Simulation summary

Compound; Symmetry; Case; lab value; Theory; Result
orthorhombic divanadium pentoxide; Pmmn; at 300 K; thermal conductivity = 4.4 W/(m K) (298 K); r²SCAN+rVV10; "κ_L 7.0 W/(m K); isotopically pure lattice thermal conductivity 7.0 W/(m K); phonon thermal conductivity κ_ph in grains of size 100 nm 5.2 W/(m K); lattice contribution to the thermal diffusivity 2.9 mm²/s; constant-volume heat capacity 2.39 MJ/(m³ K); heat-capacity-weighted anharmonic phonon linewidth as a percentage of frequency 2.4"
α-manganese(IV) fluoride; -; at 300 K; -; r²SCAN+U; "percentage ratio of third-order to harmonic forces under classical thermal sampling 17; four-phonon share of heat-carrying phonon scattering in per cent 19; percentage contribution of tunneling to thermal conductivity 20"
BaFe4Sb2O12; I4/m; -; -; r²SCAN+U and HSE06; "vibrational frequency with the highest IR intensity 408 cm-1; IR intensity of the most intense mode 2124 km/mol; total intensity of the IR-active modes 16391 km/mol; maximum polar-mode LO frequency ω_LO 762 cm-1"
Cd2BeO3; Cmc21; -; -; r2SCAN meta-GGA; "electron Fröhlich coupling constant 1.01; conduction-band polaron binding energy 64 meV; electron polaron effective mass 0.31 m_e; Frohlich coupling strength for holes 2.79; binding energy of the hole polaron 183 meV; effective mass of the hole polaron 3.7 m_e"